Within HISS, F6 Ru1 Tl1 (11-20) (space group No. 166) (film thickness 11.6 Å) is found to have a net spin moment of 0.4 μ_B/atom.
A Hf dopant on a Co site in Co1 Sn2 (space group No. 140) (substitution level 1/8) was studied in r²SCAN, where its density of states within about 0.4 eV of the Fermi energy equals 0.555 states/eV per atom.
C1 Hf3 Si1 (space group No. 63) was studied in r²SCAN, where its unit cell dimension a equals 3.427 Å, its unit-cell edge length b equals 11.05 Å, its cell length c equals 8.671 Å, its D_calc equals 11.65 g/cm^3, its average nearest-neighbor distance ⟨d_NN⟩ equals 2.363 Å and its smallest interatomic separation equals 2.256 Å.
H2 K1 Mn1 O5 P1 (100) (space group No. 31) (film thickness 8.5 Å) was studied in mTASK (remark: not the ground state), where its net spin moment equals 0.5 μ_B/atom.
Within r²SCAN, a Hf dopant on a Ti site in As1 Rh1 Ti1 (space group No. 62) (substitution level 1/8) (remark: doubtful: the average over energy may be far from the value at the Fermi level itself, and can even change the other way) is found to have a density of states within about 0.4 eV of the Fermi energy of 0.389 states/eV per atom.
A neutral missing Sr atom in Ge1 In1 Mg2 Sr1 (space group No. 107) (25-atom host supercell, chemical potentials taken from the elemental phases) was studied in GGA-PBEsol, where its formation enthalpy equals 2.8 eV.
A neutral missing Al atom in Al3 Cu1 Ni1 Pt3 (space group No. 146) (supercell of 32 atoms) was studied in SG4, where its density of states within about 0.4 eV of the Fermi energy equals 0.414 states/eV per atom.
Nb1 P8 Ta3 (space group No. 1) was studied in M06-SX, where its computed band gap E_g equals 0.0 eV.
In2GaAl3Sb6 (space group P3m1) was studied in HSE, where its computed widest gap in the density of states around E_F equals 0.688 eV and its computed E_gap (HOMO-LUMO) equals 0.688 eV.
Ge1 O8 Sr1 V2 (110) (space group No. 12) (film thickness 9.2 Å) was studied in GGA-PBEsol, where its electron affinity equals 5.7 eV.
Neutral Hf on the Sb site in half-Heusler HfRuSb (supercell of 24 atoms) was studied in GGA-PBEsol, where its density of states within about 0.4 eV of the Fermi energy equals 0.835 states/eV per atom.
BaSr3Pd (space group Pm-3m) was studied in AM05, where its density of states within about 0.4 eV of the Fermi energy equals 0.867 states/eV per atom.